DFT results

| Formula | Case | Method | max. displacement in the slab as the NH group gets clear [Å] |
|---|---|---|---|
| β-Si3N4(0001) with 6.0 Si-H and 6.0 NH per nm² | recoil ejection of NH from the surface, recoil: 11.21 eV to whole NH, direction: outward normal, N-Si bonds to surface: 2, depth of group's N below highest atom: 1.22 Å, cell: 1.50 nm², temperature: 0 K, one trajectory | r²SCAN molecular dynamics | 1.26 |